- bare r-SnO2(110) (rutile phase), Mo atom (in F5Mo; bonded to 5 F, and to O of the surface) of reacted MoF6 (split into F5Mo (on O and Sn) and F (on Sn)), coverage 0.78 per nm²: r2SCAN+rVV10 (remark: other products may be lower) min. Mo-F bond distance 1.80 Å, maximum Mo–F bond length 2.05 Å, r(Mo_ads–O_surf) 1.82 Å, z − z(top heavy atom of the adsorbate-free surface) 1.7 Å